{"compound": "ZnYCsS3", "space_group": "Cmcm, orthorhombic", "method": "r²SCAN+rVV10", "donor level depth EC − ED (hydrogenic model) [meV]": 176.52, "orbit radius of a donor electron in the hydrogenic model [Å]": 4.5, "effective static dielectric constant seen by a point charge": 9.6}
{"compound": "AlZn2AgSe4", "space_group": "I-42m, tetragonal", "method": "r²SCAN", "donor level depth EC − ED (hydrogenic model) [meV]": 24.5, "orbit radius of a donor electron in the hydrogenic model [Å]": 31.9, "effective static dielectric constant seen by a point charge": 9.2}
{"compound": "Zn2CdMg2Te5", "space_group": "I-4m2, tetragonal", "method": "r²SCAN+rVV10", "donor level depth EC − ED (hydrogenic model) [meV]": 26.5, "orbit radius of a donor electron in the hydrogenic model [Å]": 29.9, "effective static dielectric constant seen by a point charge": 9.1}
{"compound": "Al2ZnGeN4", "space_group": "I-42m, tetragonal", "method": "r²SCAN", "donor level depth EC − ED (hydrogenic model) [meV]": 53.7, "orbit radius of a donor electron in the hydrogenic model [Å]": 15.1, "effective static dielectric constant seen by a point charge": 8.8}